According to r2SCAN0, sulfur incorporated on the chlorine sublattice (S(Cl)) in Cs2TiF4Cl2 in #12 (1 out of 8) has a calculated gap between the highest occupied and lowest unoccupied levels of 3.181 eV, a net spin magnetic moment per cell of 1 Bohr magnetons and a maximum site-projected spin moment of 0.682 Bohr magnetons.
According to PET-MAD-S 1.6 (machine-learned potential), the (100) surface of BeZnSn2As4 in I-4 (14.3 Å film) has a surface energy per unit area of 0.89 J/m^2.
According to r²SCAN, the (110) face of YTaO4 in #31 (9.7-Å-thick slab) (remark: doubtful: the cells may differ in a second way, such as a distortion that only some of them made, so their differences needn't come from the stated change) has a surface energy per unit area of 0.62 J/m^2.
According to PBEsol, the (10-10) face of MnCoGe in #189 (10.5-Å-thick slab) has a work function of 4.40 eV.
At the LDA level, a free-standing 2D crystal of At2Br in #5 (4L) shows an E_vac − E_CBM of 5.52 eV.
According to r²SCAN, the (001) face of TiCuB in #63 (7.5-Å-thick slab) has a calculated band gap E_g of 0.00 eV.
At the r2SCAN+rVV10 level, a neutral native cadmium interstitial (Cd(i)) in ordered Mg0.25Cd0.75Se0.25Te0.75 in #160 (relative to the pure elements, supercell of 32 atoms) (remark: doubtful: it includes the strain energy of another functional's geometry) shows a defect formation energy of 2.11 eV.
At the optB86b-vdW level, Na substituting for Zn in spinel ZnGa2O4 in Fd-3m (1 in 8) (remark: doubtful: it includes the strain energy of another functional's geometry) shows an energy of substitution of 2.03 eV.
According to r²SCAN, NaZn2GaO4 in #121 has a cell volume per atom of 12.3 Å³/atom.
At the r²SCAN level, a neutral sulfur monovacancy (V(S)) (site 2 of 4) in KCr5S8 in #12 (28 atoms/cell) (remark: not the ground state) shows a calculated largest eigenvalue gap in the neighborhood of the Fermi level of 0.283 eV and a calculated gap between the highest occupied and lowest unoccupied levels of 0.283 eV.
According to HISS, Ti2GaN MAX phase has a mean density of states in a window of roughly ±0.4 eV centred on E_F of 0.292 states/eV per atom.
According to PBEsol, the (100) surface of TiV5 in Cmmm (8.6 Å film) has a mean density of states in a window of roughly ±0.2 eV centred on E_F of 1.665 states/eV per atom.
According to r²SCAN, cadmium incorporated on the rhodium sublattice (Cd(Rh)) in CrRh3 in #221 (1 out of 24) (remark: doubtful) has a mean density of states in a window of roughly ±0.4 eV centred on E_F of 1.003 states/eV per atom, a spin polarization near the Fermi level of 22.73 %, a net spin magnetic moment per cell of 14.33 Bohr magnetons and a maximum site-projected spin moment of 2.912 Bohr magnetons.
According to PET-OMat-S (machine-learned potential), barium incorporated on the potassium sublattice (Ba(K)) (site 2 of 2) in K2PbHgCl6 in #146 (1 out of 6) (remark: doubtful: it relaxed to a cell whose proportions differ from the given one's by over 8%) has an energy of substitution of -2.04 eV.
At the PBEsol level, the (110) face of Er2Si2O7 in #12 (5.3-Å-thick slab) shows a calculated band gap E_g of 0.56 eV.
At the r2SCAN-L level, platinum incorporated on the palladium sublattice (Pt(Pd)) in Sr2PdNiAs4 in #6 (1 out of 4) (remark: doubtful: it includes the strain energy of another functional's geometry) shows an energy of substitution of -0.12 eV.
According to LDA, a film with its surfaces parallel to the (0001) planes of Pd3Ni (thickness ≈ 9 Å, Pt substituted for the outermost Pd) has a work function of 5.80 eV.
According to LDA, the (100) face of MgTl2SiTe4 in #121 (8.3-Å-thick slab) has an ionization potential (IP) of 5.61 eV.
At the r²SCAN level, the (10-10) face of Ti3MoAl2 in #164 (11.6-Å-thick slab) shows a mean density of states in a window of roughly ±0.2 eV centred on E_F of 0.650 states/eV per atom.
According to SOGGA, a neutral Ga-on-Cu antisite in Ni3Cu2Ga in Cmmm (36-atom cell, from the pure elements) (remark: doubtful: it includes the strain energy of another functional's geometry) has a defect formation energy of -1.26 eV.
According to r²SCAN, P substituting for Te in MgY2Te4 in I41/amd (1 in 16) has an energy of substitution of 1.86 eV.
According to SevenNet-0 (machine-learned potential), the (100) face of K2TiF5 in #71 (8.0-Å-thick slab) has a surface energy per unit area of 0.38 J/m^2.
According to PBEsol, neutral interstitial helium (He(i)) in La2Ir4InAs3 in #115 (30 atoms/cell) has a mean density of states in a window of roughly ±0.4 eV centred on E_F of 0.479 states/eV per atom.
At the TASK level, the (100) face of HfSe in #109 (5.3-Å-thick slab) shows a work function of 3.85 eV.